First-principles data

When tetragonal spinel zinc manganite is calculated with SCAN, the E_form is -1.99 eV atom⁻¹. Measurements on ZnMn2O4 (I41/amd) find a formation enthalpy of -1337 kJ/mol (hetaerolite, 298.15 K).

When 1T-titanium ditelluride (#164) is calculated with vdW-DF3-opt2, the E_form is -0.71 eV atom⁻¹. Experiment gives it a formation enthalpy of -50.9 kcal/mol, or -0.736 eV/atom.

When Ruddlesden-Popper Ba3Zr2S7 (#136) is calculated with revPBE, the E_form is -1.84 eV atom⁻¹.

When Ba3 Bi2 O9 Te1 (#165) is calculated with revTPSS, the E_form is -1.99 eV atom⁻¹.